According to r²SCAN+rVV10, a shorted capacitor of polar (Pca21) Hf0.5Zr0.5O2 (001) between Ti-ended TiN(111) electrodes (8 cation planes thick, ordered alloy, rock-salt TiN strained to fit the film, abrupt single-domain model, polarization counted from cubic fluorite, with W in place of all the outermost cations and 1 O added for each outermost cation at its top interface, polarized away from the top interface, planes counted from the interface that the polarization points away from) (remark: not checked against measurements; the film became distorted at an interface) has an out-of-plane polar shift between the cation and anion sublattices at cation layer 1 of -0.12 Å, an out-of-plane polar shift between the cation and anion sublattices at cation layer 2 of 0.20 Å, an out-of-plane polar shift between the cation and anion sublattices at cation layer 3 of 0.20 Å, an out-of-plane polar shift between the cation and anion sublattices at cation layer 4 of 0.21 Å, an out-of-plane polar shift between the cation and anion sublattices at cation layer 5 of 0.21 Å and an out-of-plane polar shift between the cation and anion sublattices at cation layer 6 of 0.21 Å. At the HSE06 + one-dimensional multiphonon theory level, a nearest-neighbor Lu_Hf–Lu_Hf pair in m-HfO2 (total magnetization (μB): 1 for q = +1, 0 for q = 0) (remark: the host also self-traps holes; from an extrapolated curve; near or past the s-wave limit, so it only shows fast capture; such values missed their lab check badly, and real capture can be far faster) shows a direct nonradiative multiphonon hole capture cross section at T = 300 K, initial charge state 0 of 5.1e-15 cm², a direct nonradiative multiphonon hole capture cross section at T = 450 K, initial charge state 0 of 7.2e-15 cm², a direct multiphonon rate coefficient for hole capture at T = 300 K into the defect with initial charge q = 0 of 3.4e-08 cm³/s and a thermal activation energy of σp near 300 K, hole capture by the defect in charge state 0 of 0.02 eV.